| formula | space group | system | method | remark | computed energy band gap [eV] |
|---|---|---|---|---|---|
| Ni4GeSi3 | P2_1, #4 | 6 GPa | PBE | - | 0.00 |
| Sc4AlN5 | R-3m, #166 | -1.2% (0001) biaxial strain | WC | doubtful: the gap is so narrow that the bands may be crossed or inverted | 0.09 |
| HfSnS4 | - | 2D form | HSEsol | - | 1.04 |
| Pb3ZrNb2O9 | P4/mmm, #123 | +2% (001) biaxial strain | LAK | - | 0.00 |